optB86b-vdW run on Li₂TaN₂F (P3̄m1) finished: ρ = 6.76 g/cm3, ΔE vs. competing phases = 46 meV/atom
DFT-r2SCAN run on YAl3N4 (Cm) finished: ρ = 3.84 g/cm3, ΔE vs. competing phases = 279 meV/atom, crystal binding energy relative to isolated atoms = 5.70 eV/atom
DFT-r2SCAN run on Zn₃Al₂O₆ (R3m) finished: ρ = 5.00 g/cm3, ΔE vs. competing phases = 119 meV/atom, crystal binding energy relative to isolated atoms = 4.92 eV/atom
DFT-r2SCAN run on LiSrVF6 (P-31c) finished: ρ = 3.53 g/cm3, ΔE vs. competing phases = 10 meV/atom, crystal binding energy relative to isolated atoms = 5.07 eV/atom
DFT-r2SCAN run on Cu₁₅Si₄ (I4̄3d) finished: ρ = 7.97 g/cm3, ΔE vs. competing phases = 2 meV/atom, crystal binding energy relative to isolated atoms = 4.14 eV/atom, N(EF) = 0.20 per eV per atom; vs experiment: density 7.78 g/cm³ (cubic)
DFT-r2SCAN run on Cu₄TeS₃ (Pmn2₁) finished: ρ = 5.26 g/cm3, ΔE vs. competing phases = 36 meV/atom, crystal binding energy relative to isolated atoms = 3.54 eV/atom, N(EF) = 0.69 per eV per atom
DFT-r2SCAN run on Cu₂SnSe₂S (Cmc2₁) finished: ρ = 5.44 g/cm3, ΔE vs. competing phases = 40 meV/atom, crystal binding energy relative to isolated atoms = 3.52 eV/atom, N(EF) = 0.01 per eV per atom
DFT-r2SCAN run on ilmenite-type manganese metagermanate (R3̄) finished: ρ = 5.60 g/cm3, ΔE vs. competing phases = -11 meV/atom, crystal binding energy relative to isolated atoms = 5.02 eV/atom; vs experiment: MnGeO3 (orthopyroxene (enstatite type), Pbca): density 4.777 g/cm³ (X-ray lattice constants)
DFT-r2SCAN run on Zr₅In₄Al (P4/mmm) finished: ρ = 7.31 g/cm3, ΔE vs. competing phases = 11 meV/atom, crystal binding energy relative to isolated atoms = 4.61 eV/atom, N(EF) = 0.58 per eV per atom
DFT-r2SCAN run on SrAlGeF (P3m1) finished: ρ = 4.14 g/cm3, ΔE vs. competing phases = 124 meV/atom, crystal binding energy relative to isolated atoms = 4.31 eV/atom
DFT-r2SCAN run on TiMn (Pm-3m) finished: ρ = 6.14 g/cm3, ΔE vs. competing phases = -21 meV/atom, crystal binding energy relative to isolated atoms = 4.08 eV/atom, N(EF) = 0.87 per eV per atom
DFT-r2SCAN run on Ca₂Cu₃Ga₆ (P6̄2m) finished: ρ = 5.75 g/cm3, ΔE vs. competing phases = 36 meV/atom, crystal binding energy relative to isolated atoms = 3.34 eV/atom, N(EF) = 0.31 per eV per atom
DFT-r2SCAN run on BaPt2Sn2 (P4/nmm) finished: ρ = 10.46 g/cm3, ΔE vs. competing phases = 11 meV/atom, crystal binding energy relative to isolated atoms = 4.84 eV/atom, N(EF) = 0.47 per eV per atom
DFT-r2SCAN run on PbCu2FeTe4 (I-42m) finished: ρ = 6.38 g/cm3, ΔE vs. competing phases = 105 meV/atom, crystal binding energy relative to isolated atoms = 3.17 eV/atom, N(EF) = 0.31 per eV per atom
DFT-r2SCAN run on Mg₂InSbN₄ (Pmn2₁) finished: ρ = 5.09 g/cm3, ΔE vs. competing phases = 7 meV/atom, crystal binding energy relative to isolated atoms = 3.89 eV/atom
DFT-r2SCAN run on delta′-dititanium nitride finished: ρ = 4.83 g/cm3, ΔE vs. competing phases = 15 meV/atom, crystal binding energy relative to isolated atoms = 6.15 eV/atom, N(EF) = 0.40 per eV per atom; vs experiment: Ti2N (P42/mnm): density 4.91 g/cm³ (X-ray density)
DFT-r2SCAN run on TmMgSn (I4/mmm) finished: ρ = 7.00 g/cm3, ΔE vs. competing phases = -62 meV/atom, N(EF) = 0.30 per eV per atom
r2SCAN+rVV10 run on MgZn7O8 (P3m1) finished: ρ = 5.39 g/cm3, ΔE vs. competing phases = 15 meV/atom, crystal binding energy relative to isolated atoms = 4.07 eV/atom
DFT-r2SCAN run on HfTi4N4 (I4/m) finished: ρ = 7.18 g/cm3, ΔE vs. competing phases = 47 meV/atom, crystal binding energy relative to isolated atoms = 6.68 eV/atom, N(EF) = 0.48 per eV per atom
DFT-r2SCAN run on CaGd4ON4 (I4/m) finished: ρ = 8.10 g/cm3, ΔE vs. competing phases = 36 meV/atom, crystal binding energy relative to isolated atoms = 6.05 eV/atom
DFT-PBEsol run on ilmenite-type sodium niobate finished: ρ = 4.25 g/cm3, ΔE vs. competing phases = -46 meV/atom; vs experiment: NaNbO3 (lueshite, Pbcm): density 4.44 g/cm³
DFT-r2SCAN run on CaSn₃ (Pm3̄m) finished: ρ = 6.18 g/cm3, ΔE vs. competing phases = 53 meV/atom, crystal binding energy relative to isolated atoms = 3.32 eV/atom, N(EF) = 0.24 per eV per atom; vs experiment: density 6.01 g/cm³ (273 K)
r2SCAN+rVV10 run on ScInS₃ (I4₁/amd) finished: ρ = 3.68 g/cm3, ΔE vs. competing phases = 34 meV/atom, crystal binding energy relative to isolated atoms = 4.68 eV/atom
DFT-r2SCAN run on V₃Rh₂ (I4/mmm) finished: ρ = 8.82 g/cm3, ΔE vs. competing phases = 110 meV/atom, crystal binding energy relative to isolated atoms = 5.28 eV/atom, N(EF) = 1.11 per eV per atom